Simulation summary

* the reaction MoCp2Cl2* → Mo(cyclo[CCHCHCHCH])CpCl2* + H* on Mo(110) precovered with 1.7 (Cp) per nm², 1.75 nm² cell: rev-vdW-DF2 (remark: this method missed its lab check on clean surfaces' barriers; the barrier may be too low, as DFT didn't follow the whole path) transition-state destabilization relative to the clean surface, both energies referenced to the gas (positive = less stable) 0.16 eV